* diopside (CaMgSi2O6) (C2/c), (001) slab, outermost layer a half-occupied layer of O, subsurface O, from the bulk band edges: r2SCAN meta-GGA electron affinity χ 1.6 eV
* ZnSe (F-43m), In migration by the vacancy mechanism, zinc-blende, on Zn's site, paired with a vacancy of Zn, charge -1: HSE06 hybrid DFT Em (3D) 1.38 eV, highest transition-state energy among solute hops 1.12 eV
* fluoroperovskite CsCaF3, S on the F site (S_F): HSE06 hybrid DFT (remark: further charges may be stable) (2+/3+) triple donor level above the valence band 2.10 eV, (2+/3+) triple donor level below the conduction band 7.14 eV, (+/2+) double donor level above the valence band 2.47 eV, (+/2+) double donor level below the conduction band 6.77 eV, (0/+) donor level above the valence band 3.48 eV, (0/+) donor level below the conduction band 5.76 eV
* Ag4CdSi2S7 (Cc), Co on the Cd site (Co_Cd): r2SCAN with HSE06 band edges (remark: further charges may be stable) N_unpaired (q = 0) 3, N_unpaired (q = -1) 2